Computed values

At the DFT (PBEsol) level, Co2PtNi3 [R-3m, no. 166] shows a density of electronic states g(E) within roughly 0.4 eV on either side of the Fermi level of 1.238 states/eV per atom, a spin polarization near the Fermi level of -60.91 %, an arithmetic mean of the Voigt and Reuss shear moduli of 100.1 GPa, an E_Hill of 263.9 GPa, a stiffness matrix element C11 of 412.1 GPa and a stiffness matrix element C12 of 181.3 GPa. According to DFT (PBEsol), the In2O3(001) surface [C2/m, no. 12] (13.2 Å thick) has an IP of 6.6 eV. In the lab, In2O3 (Ia-3) shows an ionisation energy of 8.15 eV.